{"formula": "N3Cl", "sg": "Cmc21", "case": "at 1 GPa", "xc": "TASK", "remark": "doubtful", "hole mass (harmonic mean over directions) [m_e]": 7.027}
{"formula": "Co3Ni3Sn2", "sg": "R3m", "xc": "PET-OMat-S (machine-learned potential)", "volume [Å³/atom]": 13}